| Formula | Symmetry | Theory | Result |
|---|---|---|---|
| VSnTe4 | P-3m1 | r2SCAN+rVV10 | density of states within about 0.2 eV of the Fermi level 0.589 states/eV per atom; spin polarisation near the Fermi level 63.35 %; largest spin moment on one atom 1.939 μB |
| Al2NiCo | Fm-3m, No. 225 | GGA-PBE | bulk modulus 162 GPa |